Simulation summary

4H-SiC, chlorine on the carbon site next to a vacant silicon site, ground-state structure at each charge state q by r2SCAN (remark: not checked against measurements) → lowest eigenvalue of the elastic dipole tensor in charge state 0 (positive for lattice expansion) 7.1 eV, second-largest principal component of the elastic dipole tensor for charge state 0 (positive if the defect expands the lattice) 10.7 eV, maximum eigenvalue of the elastic dipole tensor Pij for q = 0 (positive = expansive) 15.4 eV
F-covered GaAs(110) at a coverage of 4.4 F atoms/nm², starting from the clean surface, reaction 1/2 F2(g) → F(surface), 1.35 nm² supercell by RPBE//r2SCAN+rVV10 (remark: r2SCAN+rVV10 missed its lab check on metals; a rebuilt layer, which a real surface needn't reach) → average reaction energy from zero to this coverage -3.08 eV, ΔEr averaged over the coverage interval starting at 3.0 nm⁻² and ending at this coverage -2.80 eV
Si2N2O, recoiling N atom, sinoite structure, axes c < b < a, bonded to 3 Si, 200-atom cell at 0 K, kicked along [0.71 -0.33 1], 32° from pointing at a bonded neighbour, on a line that passes 0.9 Å from the Si atom 1.4 Å ahead, one trajectory after a recoil of 29.7 eV by r2SCAN molecular dynamics → ΔE_pot at 26.31 fs (relative to the pristine crystal) 16.78 eV, ΔE_pot at 38.43 fs (relative to the pristine crystal) 20.00 eV, ΔE_pot at 57.6 fs (relative to the pristine crystal) 21.16 eV, ΔE_pot at 87.22 fs (relative to the pristine crystal) 19.09 eV, ΔE_pot at 132.2 fs (relative to the pristine crystal) 18.71 eV, ΔE_pot at 196.45 fs (relative to the pristine crystal) 17.05 eV
anatase-phase TiO2 in which 1 Pb and 2 Ta replace Ti atoms in a cell of 16 formula units, most stable of the configurations tested, unstressed, P1 space group, axes in the ideal anatase setting with a ≤ b by LDA (remark: not checked against measurements) → a-axis length 3.757 angstrom, b-axis length 3.766 angstrom, length of lattice vector c 10.075 angstrom, volume per formula unit 35.64 Å3, largest deviation of α, β or γ from 90° 0.3 deg
SrF2 bulk phase (Fm-3m), etch reaction SrF2(s) + PEt3(g) → SrF2(PEt3)(g) by rev-vdW-DF2//r2SCAN+rVV10 (remark: only r2SCAN+rVV10 has a lab check's verdict) → overall reaction energy per atom removed 3.41 eV
AlN, silicon on the aluminum site next to a vacant nitrogen site, charge +1, spin 1/2, about Cs symmetry, nucleus: Al with 4 N at 1.87 to 1.92 Å, 3.09 Å from the atom with the most spin, mean of 2 alike by PBEsol on HSE06 geometries (remark: the isotropic part lacks core polarization) → ²⁷Al isotropic hyperfine coupling constant 13.3 MHz, ²⁷Al anisotropic hyperfine constant b (A∥ = a + 2b) 1.11 MHz
gallium zinc oxide (amorphous, 1 Ga per 5 Zn), O atom (bonded to 4 Zn; to 5 Zn without the defect; 3.28 Å from the defect) at interstitial H (charge -1; as a hydroxyl; nearest metals Zn at 2.4 Å, Zn at 2.5 Å, Zn at 2.6 Å, Zn at 2.6 Å and Zn at 2.8 Å) by r2SCAN (remark: not checked against measurements; a learned potential made the glass; it may ionize in a larger cell; metals trap two of the electrons, and in HSE06 such forms are almost never as stable as charge +1; includes a lasting rearrangement of the glass; without the cell's charged background, about 0.2 eV higher per unit of positive charge; with the core hole its sign may differ) → initial-state O 1s binding energy relative to the average for oxygen in the defect-free film -0.31 eV, initial-state chemical shift of the O 1s XPS binding energy from the same atom's defect-free value -0.33 eV
MoO2Br2 adsorbed on Si-terminated Mo3Si(110) precovered with 8.9 Si per nm², 1.35 nm² cell by RPBE//rev-vdW-DF2 (remark: the same calculation in rev-vdW-DF2 missed its lab check on clean surfaces) → ΔE_ads (negative for stable adsorption) -0.91 eV